DFT results

Compound  System  Method  Remark  Result
amorphous InGaZnO_x (In/Ga/Zn molar ratio 1/3/6)  O atom (bonded to 1 Ga and 3 Zn; 3.92 Å from the defect) at interstitial H (charge +1; as a hydroxyl; nearest metals Ga at 2.4 Å, Zn at 2.4 Å, Ga at 2.6 Å, In at 2.9 Å and Ga at 3.1 Å)  r²SCAN  not checked against measurements; a learned potential made the glass; without the cell's charged background, about 0.2 eV higher per unit of positive charge; with the core hole its sign may differ  O 1s binding energy shift without final-state effects, relative to the O average in the defect-free film 0.62 eV; ΔEB(O 1s, initial state) with respect to the same site in the defect-free cell 0.11 eV
low-density a-InGaZnO4 model with ρ = 5.53 g·cm⁻³  O atom (bonded to 1 In, 1 Ga and 1 Zn; 3.81 Å from the defect) at interstitial H (charge +1; as a hydroxyl; nearest metals Ga at 2.4 Å, In at 2.7 Å, Ga at 2.8 Å, Zn at 2.9 Å and Ga at 2.9 Å)  r²SCAN  not checked against measurements; a learned potential made the glass; without the cell's charged background, about 0.2 eV higher per unit of positive charge; with the core hole its sign may differ  O 1s binding energy shift without final-state effects, relative to the O average in the defect-free film -0.14 eV; ΔEB(O 1s, initial state) with respect to the same site in the defect-free cell 0.17 eV
amorphous InGaZnO_x (In/Ga/Zn molar ratio 2/2/1)  O atom (bonded to 1 In and 2 Ga; 3.85 Å from the defect) at interstitial H (charge +1; as a hydroxyl; nearest metals Zn at 2.5 Å, Zn at 2.7 Å, Ga at 2.8 Å, In at 2.8 Å and In at 2.9 Å)  r²SCAN  not checked against measurements; a learned potential made the glass; without the cell's charged background, about 0.2 eV higher per unit of positive charge; with the core hole its sign may differ  O 1s binding energy shift without final-state effects, relative to the O average in the defect-free film 0.17 eV; ΔEB(O 1s, initial state) with respect to the same site in the defect-free cell 0.10 eV
amorphous InGaZnO_x (In/Ga/Zn molar ratio 2/1/1)  O atom (bonded to 1 In, 1 Ga and 1 Zn; 1.60 Å from the defect) at interstitial H (charge +1; as a hydroxyl; nearest metals Zn at 2.2 Å, Ga at 2.4 Å, Zn at 2.4 Å, In at 2.6 Å and In at 2.8 Å)  r²SCAN  not checked against measurements; a learned potential made the glass; without the cell's charged background, about 0.2 eV higher per unit of positive charge; with the core hole its sign may differ  O 1s binding energy shift without final-state effects, relative to the O average in the defect-free film 0.33 eV; ΔEB(O 1s, initial state) with respect to the same site in the defect-free cell 0.45 eV
amorphous InGaZnO_x (In/Ga/Zn molar ratio 10/1/1)  O atom (neighbours Zn at 1.97 Å (which has 4 O), In at 2.09 Å (5 O), In at 2.20 Å (6 O), In at 2.20 Å (6 O)), no defects, quench #2  r²SCAN  not checked against measurements; a learned potential made the glass  O 1s binding energy shift without final-state effects, relative to the O average in the defect-free film 0.57 eV
amorphous InGaZnO_x (In/Ga/Zn molar ratio 1/1/2)  O atom (neighbours Zn at 1.94 Å (which has 4 O), Ga at 1.98 Å (4 O), In at 2.24 Å (5 O), In at 2.32 Å (6 O); 2.32 Å from the defect) at an O vacancy (charge +2; the missing O was bonded to 2 Ga and 1 Zn; nearest metals Ga at 2.1 Å, Zn at 2.4 Å, Zn at 3.1 Å, Ga at 3.2 Å and Zn at 3.5 Å)  r²SCAN  not checked against measurements; a learned potential made the glass; without the cell's charged background, about 0.2 eV higher per unit of positive charge; with the core hole its sign may differ  O 1s binding energy shift without final-state effects, relative to the O average in the defect-free film 1.01 eV; ΔEB(O 1s, initial state) with respect to the same site in the defect-free cell 1.04 eV
am-Ga2O3  O atom (bonded to 4 Ga; 3.17 Å from the defect) at an O vacancy holding one H (charge -1; as H on metal; the missing O was bonded to 3 Ga; nearest metals Ga at 1.7 Å, Ga at 1.9 Å, Ga at 2.3 Å, Ga at 3.4 Å and Ga at 3.6 Å)  r²SCAN  not checked against measurements; a learned potential made the glass; metals trap two of the electrons, and in HSE06 such forms are almost never as stable as charge +1; without the cell's charged background, about 0.2 eV higher per unit of positive charge; with the core hole its sign may differ  O 1s binding energy shift without final-state effects, relative to the O average in the defect-free film 0.66 eV; ΔEB(O 1s, initial state) with respect to the same site in the defect-free cell 0.00 eV
amorphous InGaZnO_x (In/Ga/Zn molar ratio 1/3/2)  O atom (bonded to 1 In, 1 Ga and 2 Zn; to 2 Ga and 1 Zn without the defect; 3.82 Å from the defect) at interstitial H (charge -1; as a hydroxyl; nearest metals Ga at 2.4 Å, In at 2.7 Å, In at 2.8 Å, Ga at 3.1 Å and Zn at 3.4 Å)  r²SCAN  not checked against measurements; a learned potential made the glass; metals trap two of the electrons, and in HSE06 such forms are almost never as stable as charge +1; without the cell's charged background, about 0.2 eV higher per unit of positive charge; with the core hole its sign may differ  O 1s binding energy shift without final-state effects, relative to the O average in the defect-free film -0.23 eV; ΔEB(O 1s, initial state) with respect to the same site in the defect-free cell -0.34 eV
amorphous InGaZnO_x (In/Ga/Zn molar ratio 5/1/3)  O atom (bonded to 2 In and 1 Ga; 3.14 Å from the defect) at an O vacancy holding one H (charge +1; as H on metal; the missing O was bonded to 3 In and 1 Zn; nearest metals In at 1.9 Å, In at 2.5 Å, In at 2.5 Å, Zn at 2.6 Å and In at 3.3 Å)  r²SCAN  not checked against measurements; a learned potential made the glass; includes a lasting rearrangement of the glass; without the cell's charged background, about 0.2 eV higher per unit of positive charge; with the core hole its sign may differ  O 1s binding energy shift without final-state effects, relative to the O average in the defect-free film -0.46 eV; ΔEB(O 1s, initial state) with respect to the same site in the defect-free cell -0.12 eV
amorphous InGaZnO_x (In/Ga/Zn molar ratio 1/2/1)  O atom (of a hydroxyl; neighbours Zn at 1.91 Å (which has 5 O), Ga at 2.02 Å (5 O); H at 0.967 Å; 0.97 Å from the defect) at interstitial H (charge -1; as a hydroxyl; nearest metals Zn at 2.3 Å, Ga at 2.4 Å, Zn at 2.9 Å, In at 2.9 Å and Ga at 3.0 Å)  r²SCAN  not checked against measurements; a learned potential made the glass; metals trap two of the electrons, and in HSE06 such forms are almost never as stable as charge +1; includes a lasting rearrangement of the glass; without the cell's charged background, about 0.2 eV higher per unit of positive charge; with the core hole its sign may differ  O 1s binding energy shift without final-state effects, relative to the O average in the defect-free film 0.28 eV; ΔEB(O 1s, initial state) with respect to the same site in the defect-free cell 0.43 eV
amorphous In-Ga-Zn oxide (In:Ga:Zn = 5:1:6)  O atom (bonded to 1 In and 3 Zn; 3.79 Å from the defect) at interstitial H (charge -1; as a hydroxyl; nearest metals Zn at 2.4 Å, Zn at 2.5 Å, In at 2.6 Å, In at 2.6 Å and In at 3.1 Å)  r²SCAN  not checked against measurements; a learned potential made the glass; it may ionize in a larger cell; metals trap two of the electrons, and in HSE06 such forms are almost never as stable as charge +1; includes a lasting rearrangement of the glass; without the cell's charged background, about 0.2 eV higher per unit of positive charge; with the core hole its sign may differ  O 1s binding energy shift without final-state effects, relative to the O average in the defect-free film -0.02 eV; ΔEB(O 1s, initial state) with respect to the same site in the defect-free cell -0.09 eV
amorphous ternary oxide containing indium and zinc in a mole ratio of 1 to 3  O atom (bonded to 4 Zn; 2.95 Å from the defect) at an O vacancy holding one H (charge +1; as H on metal; the missing O was bonded to 1 In and 3 Zn; nearest metals Zn at 1.9 Å, Zn at 2.0 Å, In at 2.3 Å, Zn at 2.4 Å and Zn at 3.1 Å)  r²SCAN  not checked against measurements; a learned potential made the glass; without the cell's charged background, about 0.2 eV higher per unit of positive charge; with the core hole its sign may differ  O 1s binding energy shift without final-state effects, relative to the O average in the defect-free film -0.04 eV; ΔEB(O 1s, initial state) with respect to the same site in the defect-free cell 0.01 eV